Calculated properties

tetragonal Nb4NiP (space group P4/mcc), O_i⁰ center, supercell of 24 atoms / DFT (LDA) / near-Fermi-level density of states (DOS, window half-width ≈ 0.4 eV) 0.790 states/eV per atom
tetragonal Rh4CuZnGa2 (space group P4/mmm) / r²SCAN+D3(BJ)-ATM (remark: doubtful: the average over energy may be far from the value at the Fermi level itself, and can even change the other way) / near-Fermi-level density of states (DOS, window half-width ≈ 0.4 eV) 0.583 states/eV per atom
cubic CsMnCl3 (space group Pm-3m), Fe_Mn center, 1 in every 8 substituted / r²SCAN+rVV10 (remark: doubtful: the run may have ended in a false, metastable or unconverged electronic or spin state) / substitution energy 2.20 eV
LaYPd6 (space group P4/mmm) / mTASK / near-Fermi-level density of states (DOS, window half-width ≈ 0.4 eV) 0.302 states/eV per atom